compound; space group; case; theory; unit cell dimension a [Å]; unit cell dimension b [Å]; c-axis lattice parameter [Å]; density [g/cm3]; mean nearest-neighbour distance [Å]; shortest Th nearest-neighbour distance [Å]
monoclinic Rb2CaThO4; P2/m; (010) plane strained biaxially by +2.4%; DFT-r2SCAN; 6.322; 3.621; 7.011; 5.504; 2.509; 2.300